Formula & Symmetry & Case & Theory & Remark & Result \\
\hline
Zn5Si28P4 & P2/m & - & HSE06 & - & calculated energy band gap 0.85 eV \\
BaSrPdTiO6 & F-43m & - & r²SCAN+rVV10 & - & formation energy from the elements -2.58 eV/atom \\
Mg4Ti6O4N5 & Cmmm & (010) surface, slab: large & RPBE & - & ΔE_H (RPBE) 0.19 eV \\
Ga18Mg11S36 & P1 & - & r2SCAN & - & elastic shear modulus 20 GPa; E 50 GPa \\
Ga2Fe2Sr5BaO12 & Amm2 & - & r²SCAN+U & - & bulk modulus K 120 GPa \\
SmCsS2 & P6_3/mmc & P(S) & r²SCAN+rVV10, against HSE06's band edges & 4f levels left out & deepest defect energy level (above the VBM or below the CBM, whichever is closer) 1.40 eV; EC − ED 2.13 eV; dopant acceptor level above the VBM 1.40 eV \\
Pd7La & P6_3/mmc & - & r2SCAN & - & D_calc 11.05 g/cm^3; ΔE vs. competing phases 28 meV/atom; cohesion energy 4.50 eV/atom; total DOS at the Fermi energy 0.94 per eV per atom \\
Cd2YbCa2As2Se2 & R-3m & - & r2SCAN & - & cell volume per atom 24.9 Å3/atom \\
InZn4Na3F12 & Pmc2_1 & - & r²SCAN+rVV10 & - & elastic shear modulus 31 GPa; E 82 GPa \\
Ga3AuRh & P3m1 & - & r2SCAN & - & D_calc 10.17 g/cm^3; ΔE vs. competing phases 23 meV/atom; cohesion energy 3.89 eV/atom; total DOS at the Fermi energy 0.25 per eV per atom \\
Ta4Ni2Pt3 & I4/mmm & - & r2SCAN & - & elastic shear modulus 44 GPa; E 124 GPa \\
MnHf & Pm-3m & - & r2SCAN & - & formation energy from the elements 0.00 eV/atom \\
TiAsTe4 & Cmc21 & - & r²SCAN+D4 & - & cell volume per atom 28.5 Å3/atom \\
Ta3HfCu3O12(5-3-22) slab & R-3 & - & r2SCAN & - & surface energy σ 1.31 J m⁻² \\
PtYSbO6 & P-31c & - & r2SCAN & - & net magnetic moment μ 0.00 μ_B/atom \\
Bi3Rh(301) slab & Im-3 & - & r²SCAN+rVV10 & - & surface energy σ 0.94 J m⁻² \\
Ga5BeMg3(10-11) slab & P321 & - & r2SCAN & - & surface energy σ 0.93 J m⁻² \\
In3AsSe3 & Pm & - & G0W0 from r²SCAN (with r²SCAN's spin-orbit coupling added) & - & calculated spin-orbit-corrected G0W0 minimum direct gap 1.30 eV; calculated energy difference between the lowest direct and fundamental quasiparticle gaps (G₀W₀ including spin–orbit coupling) 0.00 eV \\
Hf3Sr8Ge5O24 & Pm-3m & - & an optimally tuned hybrid with spin-orbit coupling & - & calculated energy band gap 5.55 eV \\
V3Ca2O8 & C2/m & - & HSE06 (on a learned potential's structures, which DFT didn't relax again where its forces were small, with any size correction from that potential's own relaxations, and in HSE06's lattice) & - & 3D migration barrier of interstitial H (HSE06) 0.88 eV \\
Rh4Pd2Pt & R-3m & - & PBEsol & - & formation energy from the elements 0.02 eV/atom \\
Zn3WO6 & R-3 & - & r²SCAN+rVV10 & - & D_calc 7.24 g/cm^3; ΔE vs. competing phases 96 meV/atom; cohesion energy 4.93 eV/atom \\
In7AsP6 & Cmc2_1 & - & r²SCAN+rVV10 & - & net magnetic moment μ 0.00 μ_B/atom \\
Pd4Ba4H & Pmm2 & spin-restricted & r2SCAN & - & cell volume per atom 27.9 Å3/atom \\
HfMgAs2 & I4_1/amd & - & r2SCAN & - & elastic shear modulus 56 GPa; E 139 GPa \\
YBaS2(10-17) slab & R-3m & - & PBEsol & - & WF 1.77 eV \\
Ga3AlN4 & Pm & - & r2SCAN & - & bulk modulus K 201 GPa \\
Ta2Al2LaSr3O12 & P-4m2 & Va(O)^{0} & r2SCAN & - & change in total cell magnetization due to one vacancy -0.23 μB \\
Hf2HgYN2 & P6_3/mmc & - & r2SCAN & - & elastic shear modulus 103 GPa; E 255 GPa \\
NaCo8Al6Bi2 & P4/mmm & - & r2SCAN & - & net magnetic moment μ 0.00 μ_B/atom \\
H2Si2C2O & P-3m1 & - & r²SCAN+rVV10 & - & cell volume per atom 9.6 Å3/atom \\
GaRh2W7 & P4/mmm & - & r2SCAN & - & formation energy from the elements -0.06 eV/atom \\